DFT results

[DFT (PBEsol)] Rb2CdZn2O4 (C2/m), (110) surface, 9.8 Å film: ionization potential (IP) = 4.16 eV
[DFT (PBEsol)] RbLiPdF6(11-20) slab (P312), film thickness 7.9 Å: ionization potential (IP) = 7.48 eV
[HISS] sodium tetrathiotantalate (Na3TaS4) (I-42m), (100) slab, film thickness 15.4 Å: ionization potential (IP) = 6.47 eV
[DFT (PBEsol)] calcium wolframate (CaWO4) (I4_1/amd), (100) slab, film thickness 11.0 Å: ionization potential (IP) = 7.58 eV